Calculated properties

* surface step HfCl4* + SiCl3* → HfCl3* + SiCl4* at the Si-terminated (210) surface of HfSi (axes b < c < a): rev-vdW-DF2 (remark: further bonds break past the saddle) Hf-Cl distance in the transition state (breaking bond) 2.83 Å, Cl-Si distance in the transition state (forming bond) 2.61 Å, magnitude of the transition state's imaginary frequency (rigid slab) 99 cm-1, net Bader charge on the adsorbate in the transition state -1.45 e, zero-point correction to the forward barrier -0.01 eV